HSE06 hybrid DFT predicts that a free-standing 2D crystal of alpha-titanous chloride (2 ML) (remark: doubtful: this k-mesh is coarse for a metal) has an IP of 6.9 eV.
r2SCAN+D3(BJ) predicts that Hf3Se5S [#157] has a cell parameter a of 6.447 Å, a c lattice constant of 6.166 Å, a ρ of 7.201 g/cm3, a ⟨dNN⟩ of 2.604 Å and a mean spacing of neighbouring layers of 6.166 Å.
DFT (PBE) predicts that the (101) surface of CoPtSi4 [P4/mmm] (6.4 Å film) has a density of states N(E) averaged over approximately EF ± 0.2 eV of 0.222 states/eV per atom.
DFT (PBEsol) gives a Zn substitutional on Al (Zn_Al) in A15 V3Al (1 out of 8) a cell parameter a of 4.747 Å, an average nearest-neighbor distance at the 12-coordinate dopant site of 2.659 Å and a volumetric strain based on volume per atom of -0.409 %.
optB86b-vdW predicts that HfMo [#65] has a density of states N(E) averaged over approximately EF ± 0.2 eV of 1.064 states/eV per atom and an average vF of 5.322 10⁵ m/s.
r2SCAN meta-GGA gives the (100) surface of BaMgSi [P4/nmm] (9.2 Å film) a CBM depth below vacuum of 2.4 eV.
r2SCAN meta-GGA gives a Sn substitutional on As (Sn_As) (next to 4 Al) in InGaAl4As6 [#3] (1 out of 12) (remark: doubtful) a total spin magnetic moment of the cell of 0.328 μ_B and a largest single-site spin moment (m_max) of 0.095 μ_B.
MACE-MPA-0 (machine-learned potential) gives an IrPtSi2(001) slab [#11] (18.3 Å thick film) a specific surface energy of 1.7 J/m^2.
DFT-LDA predicts that Y3Sc3FeSb2 [#38] has a formation enthalpy of -0.7 eV atom⁻¹.
RPBE gives Zn3HgTe4 [#215] a volume per atom of 33 Å^3/atom.
DFT (PBEsol) predicts that a S substitutional on N (S_N) in LiH2N [#5] (1 out of 8) has a cell parameter a of 6.997 Å, a lattice parameter b of 10.41 Å, a c lattice constant of 5.050 Å, an average nearest-neighbor distance at the 2-coordinate dopant site of 1.712 Å and a volumetric strain based on volume per atom of 7.985 %.
MACE-MPA-0 (machine-learned potential) predicts that NiCu2Al [#156] has a compression modulus of 135 GPa.
PBE+D3(BJ) predicts that a N substitutional on S (N_S) (site 2 of 3) in WMoS3Te [#156] (1 in every 12, with +3% equibiaxial strain parallel to (0001) in the ordered crystal's frame) has a calculated energy gap between occupied and unoccupied states of 0.000 eV.
DFT (PBEsol) gives a TiWGe(10-10) slab [#189] (12.1 Å thick film) a specific surface energy of 2.4 J/m^2.
PET-OMat-S (machine-learned potential) gives a GaAlPSb(11-20) slab [#156] (6.1 Å thick film) a specific surface energy of 0.4 J/m^2.
DFT (PBEsol) gives the (010) surface of Sr2ZnWO6 [P21/c] (11.2 Å film) a ⟨dNN⟩ of 1.993 Å, a slab thickness between the outermost nuclei of 10.80 Å and a shortest interatomic distance of 1.787 Å.
DFT (PBEsol) predicts that a neutral Al monovacancy (V_Al) (next to 6 Al, 2 Rh and 6 Ru) in Ru2RhNiAl4 [#25] (calculated in a cell of 32 atoms) has a density of states N(E) averaged over approximately EF ± 0.4 eV of 0.518 states/eV per atom.
optB88-vdW gives a Pb substitutional on Zr (Pb_Zr) (site 3 of 3) in Zr2TiN3 [#10] (1 out of 8) a density of states N(E) averaged over approximately EF ± 0.4 eV of 0.374 states/eV per atom.
DFT (PBE) predicts that a GaAlAs2(11-20) slab [#156] (8.0 Å thick film) (remark: doubtful: it includes the strain energy of another functional's geometry) has a specific surface energy of 0.5 J/m^2.
PBE+D3(BJ) predicts that a free-standing 2D crystal of In4Se3S [#8] (1 monolayer) has a cleaving energy of 0.3 J/m^2.
TPSS predicts that a free-standing 2D crystal of HfSeS has a calculated Eg of 0.7 eV.
vdW-DF-cx gives a Nb substitutional on W (Nb_W) in WMoS2Se2 [#187] (1 out of 4) (remark: doubtful: it includes the strain energy of another functional's geometry) a ΔE_sub of -0.8 eV.
DFT (PBE) gives MnFeGe2 [#4] a cell parameter a of 4.709 Å, a lattice parameter b of 4.713 Å, a c lattice constant of 4.714 Å, a ρ of 8.127 g/cm3, a ⟨dNN⟩ of 2.389 Å and a lattice angle β of the conventional cell of 90.40 deg.
SCAN gives a C substitutional on N (C_N) (site 3 of 3) in YSc2N3 [#164] (16.7% C doping) a calculated energy gap between occupied and unoccupied states of 0.000 eV.
DFT (PBE) gives a Cl substitutional on C (Cl_C) in a sheet of YCI (12.5% Cl doping) a vertical height h between the lowest and highest atoms of 7.126 Å, a mean nearest-neighbor distance dNN of the dopant site of 1.886 Å and a change in the in-plane area per atom of 2.401 %.
r2SCAN meta-GGA gives a neutral N vacancy (site 4 of 6) in ScInN2 [P3m1] (36-atom cell) a mean radial shift ⟨Δr⟩ of the defect's first neighbours (negative if inward) of 0.096 Å and a largest displacement magnitude among host-lattice atoms of 0.100 Å.
DFT (PBE) gives a CdZn2S3(100) slab [#119] (3.9 Å thick film) a calculated direct gap Eg,dir of 2.342 eV.
BLYP+D3(BJ) gives a Ga2AlAs3(010) slab [#44] (6.1 Å thick film) an IP of 4.9 eV.
WC predicts that neutral Cu on the Pd site (Cu_Pd) in PdCu7 [#47] (calculated in a cell of 32 atoms) has a density of states N(E) averaged over approximately EF ± 0.4 eV of 0.286 states/eV per atom.
HSE06@PBE gives an AgGaSeTe(010) slab [#9] (4.3 Å thick film) a calculated direct gap Eg,dir of 2.945 eV.
HSE06@PBE gives a free-standing 2D crystal of Ge2PBr [#31] (1 monolayer) an IP of 5.7 eV.
HSE06@PBE gives a HfSiC2(11-20) slab [#160] (9.8 Å thick film) a calculated direct gap Eg,dir of 1.756 eV.